We ran PBEsol on Sr2Sb2O2S3 (C2/m) and found that its electron effective mass is 0.36 m₀.

When BaGa2O4 (P6_322) is calculated with r²SCAN, the electron effective mass is 0.38 m₀.

We ran PBEsol+D3(BJ) on Mg6SnO8 (Fm-3m) and found that its electron effective mass is 0.34 m₀.

We ran PBEsol on Sc2SiO5 (Cmc21) and found that its electron effective mass is 1.84 m₀.

We ran r2SCAN+D3(BJ) on RbGaPH (P6_3mc) and found that its electron effective mass is 0.16 m₀.

When BaGaTaO5 (C2/c) is calculated with PBEsol, the electron effective mass is 0.63 m₀.

We ran r2SCAN+rVV10 on ordered PbMnS1.5Te0.5 (Pm) (remark: not the ground state; doubtful) and found that its electron effective mass is 0.93 m₀.

When Ba2LuO3Br (P4/nmm) is calculated with r2SCAN+D3(BJ), the electron effective mass is 0.64 m₀.

We ran WC on ZrAuGa (F-43m) and found that its electron effective mass is 0.37 m₀.

We ran r2SCAN+D3(BJ)-ATM on ordered Ba1.5Sr0.5GeTe4 (Pm) and found that its electron effective mass is 0.52 m₀.

When Na2TaSBr5 (I4mm) is calculated with PBEsol (remark: doubtful), the electron effective mass is 0.88 m₀.

We ran PBEsol on Ge3N2O3 (Cmcm) and found that its electron effective mass is 0.21 m₀.

We ran r²SCAN on Rb4IrO4 (C2/m) (remark: doubtful) and found that its electron effective mass is 4.01 m₀.

When AgAuInBS4 (I-4) is calculated with GAM, the electron effective mass is 0.15 m₀.

We ran PBEsol on ordered MgS0.2Te0.8 (I-4m2) and found that its electron effective mass is 0.20 m₀.

When Na2ZrF6 (P-31m) is calculated with PBEsol (remark: doubtful), the electron effective mass is 5.95 m₀.

When CuInSiS4 (I-4) is calculated with MS0, the electron effective mass is 0.29 m₀.

When HfSn4S6Se4 (P3m1) is calculated with rVV10, the electron effective mass is 0.43 m₀.

We ran PBEsol on ZnCd5Se2Te4 (P3m1) (remark: doubtful: the gap is so narrow that the bands may be inverted) and found that its electron effective mass is 0.05 m₀.

When YInO2S (P4mm) is calculated with r²SCAN, the electron effective mass is 0.27 m₀.

When Cu2HgGeS2Se2 (Fmm2) is calculated with HSE06, the electron effective mass is 0.11 m₀.

When CsK2AsO4 (I-42m) is calculated with r2SCAN+D4, the electron effective mass is 0.44 m₀.

When GaAl4N5 (I4/m) is calculated with rSCAN, the electron effective mass is 0.47 m₀.

We ran PBEsol on LaLuCu2O2S2 (P4mm) and found that its electron effective mass is 0.33 m₀.